DFT results

Q: What does r2SCAN on HSE06 geometries give for the (V<sub>Al</sub> + H<sub>i</sub>) complex in α-aluminum oxide (R-3c, #167) (charge -1, spin 1/2, about C1 symmetry, nucleus: Al with 6 O at 1.85 to 1.97 Å, 3.99 Å from the atom with the most spin) (remark: the isotropic part lacks core polarization)?
A: The ²⁷Al isotropic hyperfine coupling constant is 3.76 MHz and the axial hyperfine coupling constant b of ²⁷Al with A∥ = a + 2b is 1.91 MHz.

Task: estimate the r2SCAN on HSE06 geometries result for the (O<sub>N</sub> + V<sub>Al</sub>) complex in AlN (aluminum nitride) (charge +1, spin 3/2, about Cs symmetry, nucleus: Al with 4 N at 1.87 to 1.88 Å, 1.88 Å from the atom with the most spin, mean of 2 alike, the higher in isotropic coupling's size of 2 such) (remark: a state with opposed spins is lower; the ground state is unsure; the isotropic part lacks core polarization).
Answer: ²⁷Al isotropic hyperfine coupling constant -9.98 MHz and axial hyperfine coupling constant b of ²⁷Al with A∥ = a + 2b 0.33 MHz